First-principles data

Q: What does PET-OMat-S (machine-learned potential) give for Ti4CuGaN2 in P-6m2?
A: The V/N is 12.9 Å3/atom.

Task: estimate the PET-OMat-S (machine-learned potential) result for the neutral Si vacancy (site 5 of 5) in gamma-Ni₃₁Si₁₂ (43-atom cell, Si-rich).
Answer: energy of formation 2.42 eV

Q: What does EAM (force field) give for the Co₂Fe₂Ni (110) surface in No. 107 (5.2 Å film)?
A: The surface energy is 1.84 J/m2.

Q: What does HSE06 give for the (10-11) surface of Ru4Ir in R-3m (6.9 Å film)?
A: The work function is 4.68 eV.

Q: What does r2SCAN give for the neutral C vacancy (next to 2 Ta) in C₃Ta₂Y₂ in No. 2 (35-atom cell)?
A: The largest displacement of a host atom is 0.137 Å.

Q: What does r2SCAN give for a neutral Te vacancy (next to 2 Cd and 2 Pb) in PbCd5S3Te3 in Cm (36-atom cell, from the pure elements)?
A: The energy of formation is 1.23 eV.

Q: What does PBEsol+DMFT give for a (001)-oriented film of Co₂Mo (about 8 Å thick ({0001} on the underlying hexagonal axes))?
A: The highest long-lived on-site d-electron moment in the paramagnetic (PM) phase is 0.433 μB, the max. d-shell μ_inst is 1.819 μB and the quasiparticle mass enhancement factor m*/mb is 1.607.

Q: What does HSE06 give for the GaS (001) surface in No. 58 (10.9 Å film)?
A: The computed Eg (direct) is 2.311 eV.
As measured, bulk GaS (P63/mmc) has a smallest direct gap of 2.8 eV (298 K, approximate one-photon absorption edge).